Calculated properties

* α-Al₂O₃ in R3̄c, Hᵢ-Hᵢ associate, charge +1, spin 1/2, about C1 symmetry, nucleus: H with 1 H at 1.14 Å, part of the defect and with the most spin: DD-PBE0 on HSE06 geometries (remark: this charge is never the stable one) isotropic ¹H hyperfine coupling a 1211 MHz, axial ¹H hyperfine coupling b (A∥ = a + 2b) 9.86 MHz, net spin on the atom (in its Voronoi cell) 0.489 electrons
* monoclinic HfO₂ in P2₁/c, point defect Ni_Hf, charge +1, spin 1/2, about C1 symmetry, nucleus: O with 3 Hf at 2.04 to 2.17 Å, 2.79 Å from the atom with the most spin: HSE06 (remark: a lower, rearranged state exists; the ground state is unsure) net p spin on the atom (in its PAW sphere) 0.029 electrons
* bare amorphous InGaZnO4, surface Zn atom (bonded to 3 O, and to Cl of the adsorbate; 1.5 Å below the adsorbate-free surface's top heavy atom) beside reacted Cl2 (split into Cl (on Zn) and Cl (on O and Zn)), coverage 0.86 per nm²: r2SCAN+rVV10 (remark: one small patch, and a learned potential made the glass; other products may be lower) shortest bond length Zn-O 1.88 Å, longest bond length Zn-O 2.14 Å, bond length Zn-Cl (to the adsorbate) 2.27 Å
* cyclo[C(C(CH₃)₂)CHCHC(CH₂)CHCH]* + O* → cyclo[C(C(CH₂)(CH₃))CHCHC(CH₂)CHCH]* + OH* on Ru(0001): r2SCAN+rVV10//rev-vdW-DF2 (remark: not checked against measurements) reaction energy (each species adsorbed separately) 0.23 eV
* Al₃Ni₅ in Cmmm, point defect Ni_Al, 2b Wyckoff site of Al, a shorter than b: r2SCAN + defect scattering theory (remark: not checked against measurements) residual resistivity in the dilute limit (averaged over directions) 11.4 μΩ cm per at.%, residual resistivity in the dilute limit (along a) 10.1 μΩ cm per at.%, residual resistivity in the dilute limit (along b) 14.7 μΩ cm per at.%, residual resistivity in the dilute limit (along c) 9.58 μΩ cm per at.%
* Mg at the Mo(001)/TiN(001) coincidence interface, one solute per 0.79 nm² of interface, lattice-matched at 8:9 surface cells with a 45° twist, mismatch strain of -0.7% and -0.7% taken up by TiN: RPBE (remark: the same calculation in r2SCAN missed its lab check; an idealized interface, with no sites tried inside the TiN) Rice-Wang change in the work of separation per solute atom (negative if embrittling) (solute on the Mo fracture surface) -1.24 eV
* gas-phase DEA reaction RhI(CO)₂ + e⁻ → Rh(CO)₂⁻ + I: PBE0-D3(BJ)//ωB97X-D3(BJ) (remark: not checked against measurements) thermochemical threshold energy at 0 K 0.65 eV
* diamond cubic Si in Fd3̄m, C_Si-Hᵢ associate, total magnetic moment 0 μB for q = +1 and 1 μB for q = 0: DD-r2SCAN + one-dimensional multiphonon theory with HSE06 coupling (remark: such values missed their lab check badly, and real capture can be far faster) direct multiphonon capture cross-section at 300 K (hole capture at charge 0) 1.3e-15 cm²
* wz-AlN with a cation-site Sc concentration of 8.33%, zero external stress, single Al₄₄Sc₄N₄₈ SQS cell, concerted ferroelectric switching via layered hexagonal geometry: PBEsol (remark: the same calculation in r2SCAN+rVV10 missed its lab check; real films switch at far lower fields) intrinsic coercive field from the path's steepest slope (forward) 22.1 MV/cm, intrinsic coercive field from the path's steepest slope (backward) 22.1 MV/cm
* the gas-phase reaction TaF5 → TaF4 + F: a collision-limit estimate on CCSD(T)//PBE0-D3(BJ) with Lindemann falloff (remark: not checked against measurements) log10 of an upper bound on the rate constant in s⁻¹ (300 °C, in 100 Pa of N2) -35.4
* amorphous oxide with a metal composition of In:Ga:Zn = 5:1:6, H atom (of a hydroxyl; nearest O at 0.972 and 2.39 Å; its O has Zn at 2.12 Å (which has 4 O), Zn at 2.18 Å (4 O), In at 2.22 Å (5 O)) at interstitial H (charge +1; as a hydroxyl; nearest metals Zn at 2.5 Å, Zn at 2.6 Å, In at 2.7 Å, In at 3.0 Å and Zn at 3.3 Å): r2SCAN (remark: such values missed their lab check, which had only other elements; a learned potential made the glass) quadrupole coupling C_Q of ²H 0.286 MHz, field-gradient asymmetry η 0.01
* bare Mo(110), reaction MoOCl4 → MoOCl3* + Cl* at a full inhibitor layer of butylphosphonic acid (bound by BuPO3H2 → PC4H10O3* + ½ H2; 5.9 per nm²), less one molecule per cell,, 1.54 nm² cell: rev-vdW-DF2//r2SCAN+rVV10 (remark: not checked against measurements; a product has no bond to the surface, and might desorb; the inhibitors move aside, over an unknown barrier; the reference layer relaxed to a lower form) reaction energy (from the separated reactants to the adsorbed products) -1.70 eV
* non-crystalline In-Zn oxide of metal composition In:Zn = 1:5, O atom (bonded to 4 Zn at 1.91 to 2.34 Å), pristine, quenched model 2: LAK on r2SCAN geometries (remark: such values missed their lab check; a learned potential made the glass) quadrupole coupling C_Q of ¹⁷O 2.76 MHz
* non-crystalline Ga-Zn oxide of metal composition Ga:Zn = 5:1, H atom (neighbours Ga at 1.58 Å (which has 3 O), Ga at 1.77 Å (4 O); nearest O at 2.30 and 2.46 Å) at an O vacancy holding two H (charge +1; as unbonded H and H on metal; the missing O was bonded to 3 Ga; nearest metals Ga at 1.7 Å, Ga at 2.1 Å, Ga at 2.5 Å, Ga at 3.0 Å and Ga at 3.4 Å): LAK on r2SCAN geometries (remark: a learned potential made the glass; this form is never the stable one in HSE06) isotropic ¹H hyperfine coupling 4.3 MHz, principal ¹H hyperfine value (smallest in size) 2.3 MHz, principal ¹H hyperfine value (middle in size) 2.5 MHz, principal ¹H hyperfine value (largest in size) 8.0 MHz
* α-quartz SiO₂ in P3₂21, C_Si-Ga_Si associate, charge -1, C1 symmetry, local vibrational mode: the 4th highest of 5, in a phonon gap: r2SCAN angle of the motion from the c axis (for the defect's C) 81 degrees
* amorphous In-Ga-Zn oxide (In:Ga:Zn = 3:1:2), O atom (bonded to 2 In and 1 Zn; 3.54 Å from the defect) at an O vacancy (charge 0; the missing O was bonded to 2 In and 2 Zn; nearest metals Zn at 1.7 Å, In at 2.0 Å, Zn at 2.3 Å, In at 2.5 Å and In at 3.2 Å): HSE06 on r2SCAN geometries (remark: such values missed their lab check; a learned potential made the glass; it may ionize in a larger cell) quadrupole coupling C_Q of ¹⁷O 3.63 MHz